Computed values

clean (100) surface of TiN, reaction Mo(CO)6 → Mo(CO)5* + CO* at a full inhibitor layer of pivalic acid (bound by tBuCOOH → C5H9O2* + ½ H2; 3.9 per nm²), 1.78 nm² surface unit cell; r2SCAN+rVV10 (remark: not checked against measurements; from a constrained structure, not a true saddle; its electronic state is in doubt; the reference layer relaxed to a lower form); ΔE‡ (from the adsorbed state): 5.83 eV
hydroxylated monoclinic HfO2(-111), with 2.3 terminal OH and 2.3 bridging OH per nm², reaction RuCp2 → Ru(C5H5)* + C5H5* (RuCp2 = bis(cyclopentadienyl)ruthenium), 1.31 nm² cell; optB88-vdW//r2SCAN+rVV10 (remark: r2SCAN+rVV10 missed its lab check on barriers; the adsorbed and transition states count from slightly different forms of the surface); ΔE‡ (from the adsorbed state): 1.95 eV